First-principles data

Si on C's site near the interface of nitrided SiO2 on the polar faces of 4H-SiC, 3.1 Å into the 4H-SiC from interface 2, the C face, (000-1), of 4H-SiC against nitrided SiO2, at a site bonded to 4 Si by hybrid DFT (HSE06) (remark: one site in one model; a metastable level; includes a wider rearrangement of the stack; not converged with the cell's size; a broken-symmetry spin state; this method missed its lab check; includes rebonding) -> optical charge-transition level from charge +3 to +2, relative to the 4H-SiC VBM 1.22 eV, E_rel (q: +3 → +2, after the vertical transition) 0.86 eV, mass-weighted displacement ΔQ between charge states +3 and +2 6.7 amu^½ Å
unmodified tantalum (110), ordered monolayer of the thiol C7H8S (R-SH → RS* + ½ H2, R = benzyl), surface density 4.35 molecules per nm², 2 in each cell by r2SCAN+rVV10 on rev-vdW-DF2 geometries (remark: this kind of calculation missed its lab check; such changes were mostly too negative; a packing with broken molecules is lower, so the layer may not last) -> work-function modification Δϕ due to the coating -2.07 eV
zircon-type HfSiO₄, Sc_Hf center, charge 0, spin 1/2, about C1 symmetry, nucleus: Hf with 8 O at 2.07 to 2.30 Å, 2.16 Å from the atom with the most spin by hybrid DFT (HSE06) (remark: a lower, rearranged state exists; the isotropic part lacks core polarization) -> ¹⁷⁷Hf A-tensor eigenvalue of smallest magnitude -16.3 MHz, ¹⁷⁷Hf A-tensor eigenvalue of intermediate magnitude -17.2 MHz, ¹⁷⁷Hf A-tensor eigenvalue of largest magnitude -18.7 MHz
bare 4H-SiC(11-20), Cl atom (bonded to Hf; Cl-Hf 2.33 Å) of intact adsorbed HfCl4, coverage 0.93 per nm² by r2SCAN ΔSCF on r2SCAN+rVV10 geometries (remark: not checked against measurements) -> Cl 2p3/2 binding energy shift relative to Cl bonded to Hf in gas-phase HfCl₄ -1.61 eV, Cl 2p3/2 binding-energy shift excluding final-state relaxation, relative to Cl bound to Hf in gaseous HfCl₄ -0.10 eV, final-state relaxation contribution to the Cl 2p3/2 chemical shift from chlorine bonded to hafnium in the free HfCl₄ molecule -1.51 eV
parallel-oriented BN bilayer during a lateral shift of its top layer from Ab Bc to Ab Ca stacking, -2% equibiaxial strain, bottom-up stacking notation, uppercase anions by rev-vdW-DF2 (remark: not checked against measurements; this method probably binds layers somewhat too strongly) -> interlayer binding energy Eb 20.53 meV/Å², interlayer slip barrier 3.83 meV per unit cell, areal sliding energy barrier 0.731 meV/Å²
SiHCl₃* → SiCl₃* + H* on Si-terminated IrSi(011) (b < a < c) with 19.1 Ir nm⁻² preadsorbed, slab cell with a surface area of 1.57 nm² by harmonic transition-state theory on r2SCAN+rVV10//rev-vdW-DF2 (remark: the same calculation in rev-vdW-DF2 missed its lab check on clean surfaces' barriers; may be too fast, as any rise to the separated fragments isn't counted; further bonds break past the saddle) -> log10 of the reaction probability per gas-surface collision at 300 °C 0.0
strontium replacing hafnium paired with a vacancy of oxygen at the 180-degree domain wall on (100) in polar orthorhombic (Pca21) Hf₀.₅Zr₀.₅O₂, tetragonal pattern inverted, polar layers aligned, layer-by-layer cation ordering along c, defect charge q = 0, located at (0, 0, 0) and (0.25, -0.25, 0.25) of the non-polar parent cell, 3-coordinate O site, one defect per 51 Å² of wall, oxygen crossing the cation plane as the wall moves by r2SCAN on r2SCAN+rVV10 geometries (remark: not checked against measurements) -> pristine-wall migration barrier for the same area of wall 0.105 eV
rhombohedral LaAlO3 (space group R-3c), N on O's site next to N on O's site, charge 0, atom: Al with 4 O at 1.81 to 1.97 Å and 2 N at 1.86 to 1.89 Å, 1.9 Å from the defect by HSE06 ΔSCF on r2SCAN geometries (remark: such values missed their lab check, which had only other elements) -> Al 2p core-level shift relative to the perfect crystal -0.84 eV
amorphous Ga-Zn-O with Ga:Zn = 1:1, Ga atom (bonded to 4 O; 3.34 Å from the defect) at an O vacancy (charge +2; the missing O was bonded to 2 Ga and 1 Zn; nearest metals Ga at 2.0 Å, Ga at 2.1 Å, Zn at 2.5 Å, Ga at 3.3 Å and Ga at 3.4 Å) by DFT (r2SCAN) (remark: not checked against measurements; a learned potential made the glass; without the cell's charged background, about 0.2 eV higher per unit of positive charge; with the core hole its sign may differ) -> initial-state Ga 1s binding energy relative to the average for gallium in the defect-free film 0.12 eV, initial-state Ga 1s core-level binding energy shift relative to the same atom in the defect-free structure 0.12 eV
InP, Be_In-O_P, charge 0, C3v symmetry, local vibrational mode: the 6th highest of 8, in a phonon gap by DFT (r2SCAN) (remark: its lab check passed, but had no case like this) -> harmonic frequency 256 cm^-1, harmonic frequency ω with the defect oxygen atom labeled as ¹⁸O instead of ¹⁶O 255 cm^-1
gaseous Co(NH2)(chd), name: amido(1,3-cyclohexadiene)cobalt by binary-encounter-Bethe (BEB) theory on G0W0 levels//ωB97X-D3(BJ) (remark: not checked against measurements; a ground state's spin is unsure) -> total electron-impact ionization cross section Q_ion(50 eV) 20.9 Å², total electron-impact ionization cross section Q_ion(70 eV) 22.4 Å², total electron-impact ionization cross section Q_ion(100 eV) 22.2 Å², total electron-impact ionization cross section Q_ion(200 eV) 18.4 Å², total electron-impact ionization cross section Q_ion(500 eV) 11.3 Å², total electron-impact ionization cross section Q_ion(1000 eV) 7.02 Å²
reaction SiH₃Cl* → SiH₂Cl* + H* on Si-terminated CoSi₂(111) precovered with 1.3 iPr-amd per nm², 1.49 nm² cell, iPr-amd: N,N'-diisopropylacetamidinate by RPBE//rev-vdW-DF2 (remark: DFT didn't follow the whole path; the reactant is unbound in this method, so this means little) -> transition-state energy relative to the adsorbed reactant 1.02 eV